{"compound": "TaCoSi", "space_group": "F-43m", "method": "r²SCAN", "average volume per atom [Å^3/atom]": 14.6}
{"compound": "Ba₄SbCl₅", "space_group": "Immm", "method": "GGA-PBEsol", "remark": "doubtful", "ε_∞ (isotropic average)": 4.219, "isotropically averaged refractive index n(λ → ∞)": 2.054}
{"compound": "SrPtZn₂", "space_group": "R3̄m", "method": "GGA-PBEsol", "(ρλ)_avg over directions [10⁻¹⁶ Ω m²]": 13.32, "ab-plane ρ × λ [10⁻¹⁶ Ω m²]": 10.30, "out-of-plane (c-axis) ρλ product [10⁻¹⁶ Ω m²]": 32.24, "Poisson's ratio ν_H in the Hill approximation": 0.346, "polycrystalline P-wave velocity [km s⁻¹]": 3.448, "speed of sound (shear waves, polycrystal) [km s⁻¹]": 1.674}
{"compound": "CsGaH2", "space_group": "Cmcm", "method": "r²SCAN", "E_f [eV atom⁻¹]": -0.31}
{"compound": "PdRhCo₃", "space_group": "Cmmm", "method": "r²SCAN", "average DOS within approximately ±0.4 eV of the Fermi level [states/eV per atom]": 0.932, "spin polarization near E_F [%]": -57.44, "largest local spin magnetic moment μ_spin [μB]": 2.051}
{"compound": "LiTiIrSn", "space_group": "F4̄3m", "method": "r²SCAN", "E_f [eV atom⁻¹]": -0.76}
{"compound": "Sc6CuAuIn4", "space_group": "I4/mmm", "method": "r²SCAN", "lattice parameter a [Å]": 4.717, "c lattice constant [Å]": 22.67, "ρ_calc [g/cm^3]": 6.515, "average distance from each atom to its closest neighbor [Å]": 2.982}
{"compound": "NiCuTe", "space_group": "P4/nmm", "method": "LDA", "average DOS within approximately ±0.2 eV of the Fermi level [states/eV per atom]": 0.454}
{"compound": "MgCd₂STe₂", "space_group": "I4̄m2", "method": "LDA", "elastic Debye temperature θ_D [K]": 184.2}
{"compound": "ScCu₄Cd", "space_group": "F4̄3m", "system": "+2.4% biaxial strain in the (110) plane, other dimensions held", "method": "GGA-PBEsol", "average DOS within approximately ±0.2 eV of the Fermi level [states/eV per atom]": 0.509, "elastic strain energy [meV atom⁻¹]": 14.30, "average in-plane normal stress (+ tensile, − compressive) [GPa]": 6.379}
{"compound": "B₂NP", "space_group": "I4̄2d", "method": "r²SCAN", "remark": "doubtful", "effective mass of electrons [m_e]": 0.37}
{"compound": "WPd₃In₂", "space_group": "P4/mmm", "method": "GGA-PBEsol", "lowest zone-center optical phonon frequency (negative if imaginary) [1/cm]": 59.13}
{"compound": "Cd₃Zn₂S₄Se", "space_group": "R3m", "method": "r2SCAN+D3(BJ)-ATM", "average volume per atom [Å^3/atom]": 23.3}
{"compound": "CuF₃", "space_group": "R3̄c", "system": "-1.2% biaxial strain in the (10-10) plane", "method": "r²SCAN", "theoretical E_g [eV]": 0.00}
{"compound": "BaSO₄", "space_group": "I4₁/amd", "method": "AM05", "remark": "doubtful: it includes the strain energy of another functional's geometry", "E_f [eV atom⁻¹]": -2.13, "experiment": "BaSO4 (Pnma): formation enthalpy = -1473.2 kJ/mol (298 K)"}
{"compound": "HfRu2Ti", "space_group": "P4/mmm", "system": "on the lattice of HfRu2In", "method": "r²SCAN", "phonon contribution to the basal-plane electrical resistivity at room temperature [uOhm cm]": 7.530, "300 K lattice-scattering resistivity along c [uOhm cm]": 7.842, "EPC constant λ": 0.136, "mean free path of electrons at room temperature [nm]": 34.19}
{"compound": "Ti₆ZnSn₂", "space_group": "P6̄2m", "method": "r2SCAN+SOC", "E_f [eV atom⁻¹]": -0.26}
{"compound": "YHf₂N₃", "space_group": "I4/mmm", "method": "rev-vdW-DF2", "average DOS within approximately ±0.2 eV of the Fermi level [states/eV per atom]": 0.241}
{"compound": "KRbLaYTe₂S₂", "space_group": "P2/m", "method": "r2SCAN+rVV10", "average volume per atom [Å^3/atom]": 33.4}
{"compound": "Ba₂CuAuO₄", "space_group": "C2/m", "method": "GGA-PBEsol", "E_f [eV atom⁻¹]": -1.56}
{"compound": "Ca₂Pd₂Cd", "space_group": "Immm", "method": "GGA-PBEsol", "E_f [eV atom⁻¹]": -0.64}
{"compound": "Li₂InYSe₄", "space_group": "P2/m", "method": "r²SCAN", "ρ_calc [g/cm^3]": 4.929, "average distance from each atom to its closest neighbor [Å]": 2.793, "lattice parameter a [Å]": 6.905, "b-axis length [Å]": 3.995, "c lattice constant [Å]": 6.908, "conventional-cell β [°]": 109.4}
{"compound": "3R-TaS₂", "system": "-2% uniaxial strain along [0001]", "method": "optB88-vdW", "theoretical E_g [eV]": 0.00}
{"compound": "BeHg₃S₄", "space_group": "I4̄2m", "system": "+0.5% biaxial strain in the (001) plane", "method": "PET-OMAD-S (machine-learned potential)", "remark": "without LO-TO splitting", "ω_max(Γ) [1/cm]": 498}
{"compound": "Cu₂Al₃", "space_group": "P3̄m1", "method": "EAM (force field)", "average volume per atom [Å^3/atom]": 13.7}
{"compound": "GaAlB₂N₄", "space_group": "R3m", "method": "LAK", "average volume per atom [Å^3/atom]": 8.5}
{"compound": "MoSiSb", "space_group": "I4mm", "method": "LDA", "E_f [eV atom⁻¹]": 0.00}
{"compound": "Sr₂GaTaO₆", "space_group": "C2/m", "method": "GGA-PBEsol", "ρ_calc [g/cm^3]": 7.090, "average distance from each atom to its closest neighbor [Å]": 2.094, "lattice parameter a [Å]": 9.639, "b-axis length [Å]": 5.566, "c lattice constant [Å]": 5.593, "conventional-cell β [°]": 125.4}
{"compound": "Mn₄BC", "space_group": "I422", "method": "r²SCAN", "average DOS within approximately ±0.4 eV of the Fermi level [states/eV per atom]": 1.104, "largest normal-mode wavenumber at the simulation cell's Brillouin-zone center [1/cm]": 635.4}
{"compound": "VAl₂W₃", "space_group": "P4/mmm", "method": "GGA-PBEsol", "average volume per atom [Å^3/atom]": 14.7}
{"compound": "NiB4", "space_group": "R-3m", "system": "+2% biaxial strain in the (0001) plane", "method": "LDA", "average DOS within approximately ±0.2 eV of the Fermi level [states/eV per atom]": 0.180, "elastic strain energy [meV atom⁻¹]": 7.361, "average in-plane normal stress (+ tensile, − compressive) [GPa]": 8.308}
{"compound": "In₂Ga₂S₃Se", "space_group": "Cm", "system": "+3% biaxial strain in the (100) plane", "method": "HISS", "theoretical E_g [eV]": 1.56}